DFT results

| compound | space group | theory | shear modulus [GPa] | Young's modulus [GPa] |
|---|---|---|---|---|
| CsGeSbS₄ | P2₁, no. 4 | r2SCAN+rVV10 | 8 | 21 |
| MoGeSi | P4/nmm, no. 129 | DFT (r2SCAN) | 141 | 337 |
| Sc₉CO₈ | I4/mmm, no. 139 | DFT-PBEsol | 125 | 307 |
| Hf-Ni compound HfNi₃ | Pm3̄m, no. 221 | DFT (r2SCAN) | 93 | 241 |
| VOF | Pnma | r2SCAN+U | 49 | 127 |
| VB₃ (vanadium boride) | R3̄m, no. 166 | DFT (r2SCAN) | 161 | 392 |
| Fe-Co-Cu-Be compound Fe₂CoCuBe₄ | P4/mmm, no. 123 | DFT (r2SCAN) | 104 | 255 |
| TaHgHS₂ | P6̄m2, no. 187 | r2SCAN+rVV10 | 23 | 59 |
| full-Heusler AlTaFe₂ | Fm3̄m, no. 225 | DFT (r2SCAN) | 162 | 397 |
| Mg3Cd5Se16 | P1 | r2SCAN+rVV10 | 27 | 70 |
| Bi2NiTiO6 | R3 | r2SCAN+U | 49 | 129 |
| YGe₂Si | Cmcm, no. 63 | r2SCAN+rVV10 | 63 | 152 |
| Tm-Au-In compound Tm₂Au₂In | P4₂/mnm, no. 136 | DFT-PBEsol | 38 | 102 |
| B₆C | Cmcm, no. 63 | DFT (r2SCAN) | 170 | 406 |
| ordered Hg₀.₅Zn₀.₅Te | P4̄m2, no. 115 | DFT (r2SCAN) | 18 | 48 |
| ZnBe₂Te₃ (zinc beryllium telluride) | P3m1, no. 156 | r2SCAN+rVV10 | 35 | 87 |
| Mg-Pt-Bi compound MgPtBi | F4̄3m, no. 216 | DFT (LDA) | 34 | 91 |
| Fe3Co9Si4 | Cmmm | DFT (r2SCAN) | 119 | 306 |
| W2Tc5Ge2 | Cmcm | DFT (r2SCAN) | 103 | 277 |
| ordered Ge₀.₅Si₀.₅O₂ | C222₁, no. 20 | DFT (r2SCAN) | 33 | 63 |
| Sc₂PdGe₃ (scandium palladium germanide) | P6₃/mmc, no. 194 | DFT (r2SCAN) | 41 | 107 |
| Hf₂N (hafnium nitride) | P3̄m1, no. 164 | DFT-PBEsol | 93 | 238 |
| CsLaS2 | R-3m | r2SCAN+rVV10 | 23 | 58 |
| GaCdTlRb₂Se₄ | P2₁2₁2₁, no. 19 | DFT (r2SCAN) | 9 | 22 |
| Rb4SnO4 | P-1 | DFT (r2SCAN) | 13 | 34 |
| ordered MoTe₁.₂₅Se₀.₇₅ | Cm, no. 8 | r2SCAN+rVV10 | 27 | 66 |
| HgGeSe | P21/m | r2SCAN+rVV10 | 11 | 30 |
| GaInLiGeAs | R3m, no. 160 | r2SCAN+rVV10 | 41 | 100 |
| HfYN₂Cl | P3m1, no. 156 | DFT (r2SCAN) | 20 | 54 |
| Ca₄Sc₃N₅ (calcium scandium nitride) | P3̄m1, no. 164 | DFT (r2SCAN) | 24 | 64 |
| As₃Se₂ | R3̄m, no. 166 | r2SCAN+rVV10 | 17 | 45 |
| VMoMn2Si2 | P-62m | DFT (r2SCAN) | 108 | 265 |